tetragonal NbV₄Mn₅ (101) (P4/mmm) (11.3 Å thick) was studied in HSEsol, where its theoretical Eg equals 0.00 eV.

Within DFT-HSE06, trigonal TbAl₂Ge₂ (P-3m1) (remark: doubtful: the run may have ended in a false, metastable or unconverged electronic or spin state) is found to have a D(E) averaged from about 0.2 eV below to about 0.2 eV above EF of 0.785 states/eV per atom and a spin polarization ratio near the Fermi energy of -75.35 %.